First-principles data

A neutral copper-site vacancy in Cu2CaSrO4 (P4/mmm) (supercell size: 32 atoms) was studied in DFT-PBE (remark: doubtful), where its near-Fermi-level density of states (DOS, window half-width ≈ 0.4 eV) equals 0.244 states/eV per atom. Within DFT-PBE, neutral antisite titanium on the strontium sublattice in tausonite (TiSrO3) (supercell size: 40 atoms) is found to have an average outward relaxation of the first-neighbor shell around the defect of -0.044 Å and a max. displacement of host atoms of 0.044 Å.